Computed values

| compound | space group | case | functional | remark | result |
|---|---|---|---|---|---|
| gas-phase dissociative ionization e⁻ + SnMe3(OMe) → SnMe3⁺ + OCH3 + 2 e⁻ | - | - | ωB97M-V//ωB97X-D3(BJ) | not checked against measurements | reaction threshold energy from thermochemistry at 0 K 9.77 eV |
| reaction C2H2* → 2 CH* on Mo/Si-terminated tetragonal MoSi2(110) | - | - | optB88-vdW//rev-vdW-DF2 | not checked against measurements | ΔE of reaction with adsorbates at infinite separation -0.80 eV |
| wurtzite BeO | No. 186 | Sb substitutional on Be (SbBe) | DD-RSH-CAM | a charge may not be stable | zero-phonon energy for electron capture at a centre of charge +2 7.03 eV; Franck–Condon shift for electron capture at charge +2 1.37 eV; mean phonon energy of the q → q − 1 electron-capture transition with q = +2 102 meV; lower-bound Huang-Rhys factor for capture of an electron by the defect with charge +2 13.4; classical energy barrier to non-radiative electron capture by the defect in charge state +2 5.85 eV; PL peak position for radiative electron capture by the +2 charge state 5.66 eV |
| Ag adatom on a free-standing 1H-WS2 monolayer with a V_S2 column vacancy (top and bottom S of the same column missing) | - | - | HSE06+rVV10 on r2SCAN+rVV10 geometries | the same calculation in r2SCAN+rVV10 missed its lab check | binding energy at the most stable site, relative to the free atom (positive = bound) 2.26 eV; energy at the penetration transition state, referenced to the free atom 2.74 eV; ΔE at the most stable site, relative to an adatom on the defect-free sheet -1.69 eV; energy relative to an adatom on the pristine sheet at the transition state for passing through 3.31 eV |
| amorphous Ga-Zn-O with Ga:Zn = 2:1 | - | O atom (bonded to 2 Ga and 1 Zn; to 2 Ga and 2 Zn without the defect; 2.90 Å from the defect) at interstitial H (charge +1; as a hydroxyl; nearest metals Ga at 2.2 Å, Ga at 2.3 Å, Ga at 2.6 Å, Ga at 2.8 Å and Ga at 3.4 Å) | LAK on r2SCAN geometries | such values missed their lab check; a learned potential made the glass | ¹⁷O quadrupole coupling constant (C_Q) 5.26 MHz |
| sinoite (Si2N2O) | - | vacant Si site (VSi), net magnetization 0 μB (q = -2), 1 μB (q = -3), metastable geometry for q = -2 | DD-r2SCAN | a lower electronic state was found; such values missed their lab check | E(q = -2, Req of q = -3) − E(q = -2, Req of q = -2) 2.19 eV; E(q = -3, Req of q = -2) − E(q = -3, Req of q = -3) 4.27 eV |
| bare Mo(110) surface | - | reaction Mo(MeCp)(CO)2(NO) → Mo(MeCp)(CO)2(NO)* (between the inhibitors; Mo(MeCp)(CO)2(NO) = dicarbonyl(methylcyclopentadienyl)(nitrosyl)molybdenum) at a full inhibitor layer of (dimethylamino)trimethylsilane (bound by SiMe3(NMe2) → SiC5H14N* + ½ H2; 2.0 per nm²), surface cell area 1.54 nm² | r2SCAN+rVV10 | not checked against measurements; the inhibitors move aside, over an unknown barrier; the top may be a constrained point on the way into the layer | energy of the transition state with respect to the separated reactants -0.26 eV; transition-state energy relative to the adsorbed state 0.28 eV |
| reaction GeHFCl2(g) + e⁻ → GeFCl2⁺(g) + H(g) + 2e⁻ | - | - | ωB97M-V//ωB97X-D3(BJ) | not checked against measurements | reaction threshold energy from thermochemistry at 0 K 12.25 eV |
| adsorbed platinum cluster of 2 atoms on single-layer WSe2 | - | lowest-lying isomer found, unreacted with the support | GGA-PBEsol | the same calculation in r2SCAN+rVV10 missed its lab check; the program warned about an electronic state; the flat form isn't level | Eb/n relative to isolated gas-phase atoms (positive = bound) 3.31 eV |
| electron-attachment-induced fragmentation of vapor-phase As(O)H2 into As(O)H⁻ and neutral H | - | - | CCSD(T)//ωB97X-D3(BJ) | not checked against measurements | reaction threshold energy from thermochemistry at 0 K 0.29 eV |
| hydroxylated m-HfO2(-111) (2.3 terminal OH/nm², 2.3 bridging OH/nm², 2.3 H2O/nm²) | - | etch step *Hf + *OH + HF(g) → *Hf-F + H2O(g) (HF turning OH into H2O), 1.31 nm² supercell | transition-state theory on RPBE//r2SCAN+rVV10 | not checked against measurements; the products lie above the transition state | lg(k/s⁻¹) at 25 °C, reactant already adsorbed 8.5; lg(k/s⁻¹) at 250 °C, reactant already adsorbed 10.2; lg(k/s⁻¹) at 600 °C, reactant already adsorbed 11.1 |
| RhF5/RhSi(011) (MnP-type, Si-terminated, axes b < a < c) | - | - | detailed balance with unit sticking on rev-vdW-DF2 | this method missed its lab check on binding energies | log10 k_des(200 °C) in s⁻¹ -53.0; log10 k_des(300 °C) in s⁻¹ -40.6; log10 k_des(400 °C) in s⁻¹ -32.0 |
| the gas-phase dissociative ionization e⁻ + RuCpMe(CO) → RuCp(CO) + CH3⁺ + 2 e⁻ | - | - | r2SCAN-D4//ωB97X-D3(BJ) | not checked against measurements | reaction threshold energy from thermochemistry at 0 K 12.55 eV |
| the Al adatom on Ca-terminated I4/mmm Al4Ca(001) | - | ideal cut, lowest-energy termination | GGA-PBEsol | not checked against measurements; this ideal face wouldn't be stable in equilibrium | effective formation energy E_f,eff at T = 300 °C, referenced to the stoichiometric bulk 1.05 eV |
| gas-phase reaction Si(CH3)3(N(C(CH3)(NCH3))(CH3)) → Si(CH3)3(NC(CH3)(NCH3)) + CH3 | - | - | ωB97M(2)//PBE0-D3(BJ) | not checked against measurements; a species has a lower, rearranged form | ΔrH(298 K) 342.6 kJ mol⁻¹ |
| gaseous SiH | - | name: silylidyne radical | ωB97X-D3(BJ) | - | interatomic distance d(Si-H) 1.526 Å |
| gaseous SiH3(OAc) | - | name: (acetato)silane | binary-encounter-Bethe (BEB) theory on Hartree-Fock orbitals with an ωB97M-V threshold | not checked against measurements | total EI cross section (12 eV) 0.0978 Å²; total EI cross section (15 eV) 0.712 Å²; total EI cross section (20 eV) 2.72 Å²; total EI cross section (30 eV) 6.29 Å²; total EI cross section (50 eV) 9.50 Å²; total EI cross section (70 eV) 10.4 Å² |
| Nb | No. 229 | free-standing (100) slab, 2.99 nm thick,, conduction along [001] at 300 K, 18 atomic planes thick | r²SCAN | not checked against measurements | ballistic conductance per unit width 55.2 G₀/nm; ballistic Landauer conductance per cross-sectional area G/A 1.43 ×10¹⁵ S/m²; ballistic conductance per unit area relative to bulk 0.750; σ/σ_bulk in the constant relaxation time approximation with τ = τ_bulk 0.631 |
| gas-phase dissociative ionization e⁻ + Se(NH2)(OiPr) → Se(NH2) + OiPr⁺ (rearranged) + 2 e⁻ | - | - | PBE0-D3(BJ)//ωB97X-D3(BJ) | not checked against measurements | reaction threshold energy from thermochemistry at 0 K 7.82 eV |
| initially bare CoSi2(111), ending in a Si-Co-Si trilayer, after adsorbing 16.4 H per nm² | - | reaction H(g) → H(surface), 1.10 nm² supercell | RPBE//r2SCAN+rVV10 | not checked against measurements | average reaction energy from zero to this coverage -2.40 eV |
| the gas-phase reaction RhCp(CO)(N2) → RhCp(CO) + N2 | - | - | PBE0-D3(BJ) | - | Rh-N internuclear distance to the outgoing ligand in the undissociated reactant 1.937 Å; Σ(Wiberg-Mayer bond orders) to the leaving ligand 0.57; relaxed force constant of the breaking bond 210 N/m; Bader charge of the leaving ligand in the reactant -0.16 e; unrelaxed electronic dissociation energy 126 kJ mol⁻¹ |
| amorphous SiBCN with 8 at.% H (Si28B24N54C8H10 model) | - | reaction B-N + H2O → B-OH + H-N of one molecule with one B-N bond, one reaction site selected for a low transition state, bond length 1.45 Å, 3 N on the attacked B, 1 H and 2 B on the leaving N, angles to that bond at N of 104° and 118° | rev-vdW-DF2 on r2SCAN+rVV10 geometries | the same calculation in r2SCAN+rVV10 missed its lab check on reaction energies; the glass is a bond-switching model; this glass's gap and easiest reactions may be those of defects; the attacked bond doesn't fully break | E(product) − E(empty glass) − E(free molecule) -2.03 eV |
| the reaction Al(CH3)F2* → Al(CH3)F* + F* on Al/Ni-terminated NiAl(110) | - | - | rev-vdW-DF2 | - | aluminum-fluorine distance in the activated complex (bond being broken) 2.46 Å; TS imaginary mode frequency with a frozen slab (absolute value) 79 cm^-1; net Bader charge of the adsorbate at the transition state -0.53 e; ΔZPE‡ (forward) -0.03 eV |
| Ga2Hf | No. 141 | after r2SCAN structural relaxation | PBEsol + Boltzmann transport with a constant mean free path | the same calculation in r2SCAN missed its lab check | Hall carrier density at 295 K from the absolute value of the average Hall coefficient 7.90 ×10²² cm⁻³; Hall mobility per nm of mean free path at 295 K 0.445 cm2/V·s |